{"compound": "wurtzite ZnO", "system": "V_Zn-Ga_Zn associate, lowest formation energy configuration for each q", "method": "DD-r²SCAN", "remark": "not checked against measurements", "relaxation volume (charge 0) [Å³]": 1.3, "slope of the formation energy with tensile biaxial strain in the (001) plane (charge 0) [meV/%]": -5, "slope of the formation energy with tensile strain under uniaxial stress along [100] (charge 0, minimum over orientations) [meV/%]": -6, "slope of the formation energy with tensile strain under uniaxial stress along [100] (charge 0, maximum over orientations) [meV/%]": 2}
{"compound": "the reaction Al(CH3)2Cl* → Al(CH3)2* + Cl* on Al-terminated γ-TiAl(110) precovered with 7.3 Br per nm²", "system": "1.37 nm² cell", "method": "harmonic transition-state theory on r²SCAN+rVV10//rev-vdW-DF2", "remark": "the same calculation in rev-vdW-DF2 missed its lab check on clean surfaces' barriers; the layer has a lower arrangement that the search missed; the surface itself rearranges; may include a further rebuilding of the surface; any barrier to entering the layer is left out; the slab's lower magnetic state isn't used; may be too fast, as any rise to the separated fragments isn't counted", "log10 of the reaction probability per collision from the gas (300 °C, if the layer doesn't block it)": -0.3}
{"compound": "otherwise clean GaP(110)", "system": "reaction PH3(g) + Cl* → PH2* + HCl(g) (exchange with a surface group; the molecule's H atom bonds to the surface group's Cl atom, and the rest of the molecule stays on the surface) at a surface Ga atom, a neighbouring P bears H, 1.25 nm² cell", "method": "transition-state theory on r²SCAN+rVV10", "remark": "not checked against measurements; the barrier may be largely the molecule's release from another site; the products lie above the transition state; the saddle may be that of another motion", "log10 of the rate of crossing the barrier in s⁻¹ (from the gas at 1 Torr, per free site, 400 °C)": -2.3, "log10 of the rate of crossing the barrier in s⁻¹ (from the gas at 1 Torr, per free site, 550 °C)": -1.3, "log10 of the rate of crossing the barrier in s⁻¹ (from the gas at 1 Torr, per free site, 700 °C)": -0.7, "log10 of the rate constant of crossing the barrier in s⁻¹ (from the adsorbed state, 400 °C)": 0.3, "log10 of the rate constant of crossing the barrier in s⁻¹ (from the adsorbed state, 550 °C)": 2.7, "log10 of the rate constant of crossing the barrier in s⁻¹ (from the adsorbed state, 700 °C)": 4.3}
{"compound": "rutile GeO2", "system": "Sc_Ge, lowest formation energy configuration for each q", "method": "hybrid DFT (HSE06)", "remark": "not checked against measurements", "relaxation volume (charge -1, Fermi level at the valence band top) [Å³]": 9.0, "relaxation volume (charge -1, Fermi level at the conduction band bottom) [Å³]": 0.6, "slope of the formation energy with tensile biaxial strain in the (001) plane (charge -1, Fermi level at the valence band top) [meV/%]": -146, "slope of the formation energy with tensile strain under uniaxial stress along [100] (charge -1, Fermi level at the valence band top) [meV/%]": -40}
{"compound": "amorphous indium zinc oxide with an atomic In:Zn ratio of 1:5", "system": "hydroxyl's O at interstitial H (charge +1)", "method": "LAK ΔSCF on r²SCAN geometries", "remark": "a learned potential made the glass; without the cell's charged background, about 0.2 eV higher per unit of positive charge; some sites include a lasting rearrangement of the glass", "core-level O 1s binding-energy shift (relative to its element's mean in the defect-free film, mean over 27 sites) [eV]": 1.63, "core-level O 1s binding-energy shift (relative to its element's mean in the defect-free film, lowest of 27 sites) [eV]": 0.90, "core-level O 1s binding-energy shift (relative to its element's mean in the defect-free film, highest of 27 sites) [eV]": 2.64, "core-level O 1s binding-energy shift (relative to its element's mean in the defect-free film, mean over the 6 sites where it's bonded to 1 In and 2 Zn) [eV]": 1.68, "core-level O 1s binding-energy shift (relative to its element's mean in the defect-free film, mean over the 19 sites where it's bonded to 3 Zn) [eV]": 1.67}
{"compound": "Mo", "space_group": "Im-3m", "system": "F-H pair (F off-centre on a vacant Mo site and interstitial H), 108-site supercell, 2.37 Å apart, sharing no host neighbours, F beside 5 Mo, H beside 3 Mo", "method": "DFT (r2SCAN)", "shortest H-Mo distance [Å]": 1.88}
{"compound": "isolated Mg adatom on H-covered Ru(0001) (1 ML H, fcc sites)", "method": "transition-state theory on rev-vdW-DF2 with r²SCAN+rVV10's prefactor", "remark": "the same calculation in r2SCAN+rVV10 missed its lab check on barriers", "rate per path of hopping in the easiest direction (25 °C) [s⁻¹]": 180000, "rate per path of hopping in the easiest direction (100 °C) [s⁻¹]": 6.3e+06, "rate per path of hopping in the easiest direction (250 °C) [s⁻¹]": 3.6e+08, "rate per path of hopping in the easiest direction (400 °C) [s⁻¹]": 3.4e+09}
{"compound": "bilayer of WSiGeN4 (N-Si-N-W-N-Ge-N from the bottom) on WSi2N4 midway between AbBcBbA BcCaCcB and AbBcBbA CaAbAaC stacking", "system": "stacking written from the bottom layer up, anion sites capitalized, lattice mismatch fully accommodated by strain", "method": "HSE06-D3(BJ) on r²SCAN+rVV10 geometries", "remark": "not checked against measurements; sensitive to the layer spacing, which this method didn't relax", "energy relative to AbBcBbA BcCaCcB stacking [meV per unit cell]": 18.84}
{"compound": "cubic BN (F-43m) doped with Cd on 6.25% of the B sites (5.3×10²¹ cm⁻³)", "system": "neutral dopants arranged periodically, fixed undoped r2SCAN cell, without spin-orbit interaction", "method": "DFT (r2SCAN)", "remark": "not checked against measurements; its carriers are neither clearly free nor bound; the valence band edge is ill-defined", "calculated mean energy of the lowest minority-spin impurity band in the gap (above the valence band edge) [eV]": 0.19, "calculated bottom of the lowest minority-spin impurity band in the gap (above the valence band edge) [eV]": -0.02, "calculated top of the lowest minority-spin impurity band in the gap (above the valence band edge) [eV]": 0.94, "filling of the lowest minority-spin impurity band in the gap [%]": 96, "share on Cd of the lowest minority-spin impurity band in the gap [%]": 25, "share on Cd's neighbors of the lowest minority-spin impurity band in the gap [%]": 47}
{"compound": "low-density amorphous InGaZnO4 (4.75 g/cm³)", "system": "O atom (neighbours Ga at 1.83 Å (which has 4 O), Zn at 1.88 Å (4 O), In at 2.26 Å (5 O); 3.76 Å from the defect) at an O vacancy holding two H (charge 0; as two H on metals; the missing O was bonded to 1 In and 3 Zn; nearest metals Zn at 1.8 Å, In at 1.9 Å, Zn at 2.0 Å, Zn at 3.2 Å and Zn at 3.2 Å)", "method": "HSE06 on r²SCAN geometries", "remark": "such values missed their lab check; a learned potential made the glass; includes a lasting rearrangement of the glass", "quadrupole coupling C_Q of ¹⁷O [MHz]": 4.77, "field-gradient asymmetry η": 0.48}
{"compound": "an adlayer of dmap on Al-terminated Ni2Al3(10-11)", "system": "1.21 nm² cell, dmap: 1-dimethylamino-2-propoxide", "method": "rev-vdW-DF2", "remark": "not checked against measurements; lies above a mixture of thinner and denser layers in rev-vdW-DF2", "mean formation energy per adsorbate (3.3 per nm², against CH4(g), H2O(g), NH3(g) and H2(g)) [eV]": 2.74}
{"compound": "h-BN", "space_group": "P6_3/mmc", "system": "H_i-B_N associate, at the measured lattice, charge 0, spin 1/2, about Cs symmetry, nucleus: B with 1 H at 1.24 Å and 3 B at 1.59 to 1.69 Å, part of the defect and with the most spin", "method": "hybrid DFT (HSE06)", "quadrupole coupling eQVzz/h of ¹¹B [MHz]": -3.61, "field-gradient asymmetry η": 0.71, "net spin on the atom (in its Voronoi cell) [electrons]": 0.415, "net s spin on the atom (in its PAW sphere) [electrons]": 0.018, "net p spin on the atom (in its PAW sphere) [electrons]": 0.261}